compound, system, functional, remark, energy change on moving Y from the middle of the film to this layer (negative if favorable) [eV per Y]
"slab model of the tetragonal Hf₀.₅Zr₀.₅O₂ (101) surface (P42/nmc, free-standing, 6 cation layers)", "indexed on a 3.6 × 3.6 × 5.2 Å cell, Hf and Zr in alternate planes, with 2 H2O taken up on each face, doped with 2 Y for Hf and 1 O vacancy per 45 Å² cell, dopants in the outermost cation layer at the face with the higher vacuum level before doping", r2SCAN+rVV10, this method missed its lab check, -0.454
"m-HfO₂ (1̄11) slab in vacuum (P21/c, 6 cation layers)", "2 Hf of the second cation layer replaced by Y, with 1 O vacancy, per 44 Å² cell, no adsorbates", LDA on r2SCAN+rVV10 geometries, the same calculation in r2SCAN+rVV10 missed its lab check; includes a move of the O vacancy to the surface, -0.572